Calculated properties

crystal  case  method  remark  result
clean NiSi(010) (Pnma setting, b the shortest axis)  reaction Hf(NEtMe)4 → Hf(NEtMe)3* + NEtMe* (with further changes of bonds; Hf(NEtMe)4 = tetrakis(ethylmethylamido)hafnium), 2.26 nm² cell  r2SCAN+rVV10  other bonds change too; the saddle may be that of another motion; the slab has a lower form  qB(reacting Hf, TS) from Bader charge analysis 2.11 e; qB(reacting N, TS) from Bader charge analysis -1.47 e
bare W-terminated (0001) WC  reaction HfCl4 → HfCl3* + Cl* at a full inhibitor layer of (dimethylamino)trimethylsilane (bound by SiMe3(NMe2) → SiC4H12N* + CH3*; 1.1 per nm²), 0.88 nm² cell  r2SCAN+rVV10  -  qB(reacting Hf, TS) from Bader charge analysis 1.85 e; qB(reacting Cl, TS) from Bader charge analysis -0.69 e
bare CoSi2(111) slab with a Si-Co-Si top trilayer  reaction HfCl4 → HfCl3* + Cl* at a full inhibitor layer of (dimethylamino)trimethylsilane (bound by SiMe3(NMe2) → SiC5H14N* + H*; 2.7 per nm²), less one molecule per cell,, 1.10 nm² cell  r2SCAN+rVV10  -  qB(reacting Hf, TS) from Bader charge analysis 2.23 e; qB(reacting Cl, TS) from Bader charge analysis -0.59 e
bare ruthenium(10-10)  reaction HfCl4 → HfCl3* + Cl* at a full inhibitor layer of aniline (bound by aniline → C6H6N* + ½ H2; 3.3 per nm²), less one molecule per cell,, 0.92 nm² cell  r2SCAN+rVV10  r2SCAN+rVV10's magnetism here may be an artefact  qB(reacting Hf, TS) from Bader charge analysis 2.39 e; qB(reacting Cl, TS) from Bader charge analysis -0.62 e